Computed values

Within r2SCAN+rVV10, the reaction Si-H* + HfCp(NMe2)3 → Si-NMe2* + HfH(C5H5)(NMe2)2 (ligand's swap with surface hydrogen) on H-passivated Si(100)-(2×1), each dimer atom bonded to one H (cell cross-section 1.18 nm² parallel to the surface) (remark: not checked against measurements; a lower path may exist) is found to have an activation barrier (from the adsorbed state) of 1.24 eV, a transition-state energy (relative to the separated reactants) of 0.57 eV, a reverse barrier (from the adsorbed products) of 0.82 eV and an overall barrier (largest rise from any state to a later one, desorption included) of 1.24 eV.
The etch step (*O)GeF3 + HCl(g) → *OH + GeClF3(g) (HCl breaking the last Ge-O back bond; once the site has reacted with 2 HF; Ge in place of the reacting Si atom; the site also has a dative bond to *OH) on α-cristobalite SiO2(101) surface with 4.9 single silanols/nm² (computational cell spanning 1.63 nm² in the surface plane) was studied in HSE06-D3(BJ)//r2SCAN+rVV10 with a ωB97M-V cluster correction (remark: r2SCAN+rVV10 missed its lab check on barriers), where its activation barrier (from the adsorbed state) equals 1.21 eV, its transition-state energy (relative to the separated reactants) equals 0.80 eV and its reverse barrier (from the adsorbed products) equals 1.31 eV.